DFT results

PET-MAD-S 1.6+D3(BJ) (machine-learned potential) predicts that AgAuIn2Te4 [Fmm2, No. 42] has a transverse elastic wave velocity in the polycrystal of 1.382 km/s and a Debye characteristic temperature from elastic data of 142.6 K.

SevenNet-0 (machine-learned potential) gives TlInBi2O8 [C2/m, No. 12] a GH of 10.49 GPa, a Hill Young's modulus EH of 28.46 GPa, a maximum zone-centre vibrational frequency of the computational cell of 583.3 cm⁻¹, an isotropic Poisson ratio (VRH) of 0.356, an isotropic aggregate VP of 2.564 km/s and a transverse elastic wave velocity in the polycrystal of 1.211 km/s.

PET-OMAD-S (machine-learned potential) predicts that Hg5Se3Te2 [R3m, No. 160] has a frequency of the lowest Γ-point optical mode (negative values denote imaginary frequencies) of 13.66 cm⁻¹.

PBEsol predicts that SnGeSiO6 [P312, No. 149] (biaxial ε∥ = -4.5%, (0001) plane) (remark: without LO-TO splitting) has an ω_max(Γ) of 812 cm⁻¹.

PBEsol gives PbTa2O6 [C2/m] an average volume per atom of 15 Å^3/atom.

PET-OMat-S (machine-learned potential) predicts that TaAu [P4/nmm, No. 129] has a formation energy from the elements of -0.1 eV/atom.

PET-OMAD-S+D3(BJ) (machine-learned potential) gives In5As4Sb [I-4m2, No. 119] a GH of 23.98 GPa, a Hill Young's modulus EH of 63.06 GPa, a C11 of 94.12 GPa, a C12 of 29.59 GPa, a C13 of 46.79 GPa and a C33 of 76.36 GPa.

WC+SOC predicts that IrPdO2 [R-3m, No. 166] has an electronic density of states near the Fermi level (within about 0.2 eV) of 0.328 states/eV per atom and a mean Fermi speed of 2.831 10⁵ m/s.

PET-OMAD-S (machine-learned potential) gives MgCdHg2Te4 [I-42m] (remark: without LO-TO splitting) an ω_max(Γ) of 236 cm⁻¹.

r2SCANh predicts that PdNiF6 [R-3, No. 148] ([0001]–[11-20] shear strain: +1.5%) has a computed electronic band gap of 2.9 eV.

mBEEF predicts that HfPd5 [Cmmm] (on the lattice of TiPd5) has an electronic density of states near the Fermi level (within about 0.2 eV) of 0.417 states/eV per atom.

BEEF-vdW predicts that Zr2Ti2CoIrSi4 [C222, No. 21] has an electronic density of states near the Fermi level (within about 0.2 eV) of 0.721 states/eV per atom, an electron spin polarization in an energy window around EF of 1.22 % and a maximum spin magnetic moment on a single atom of 0.868 μB.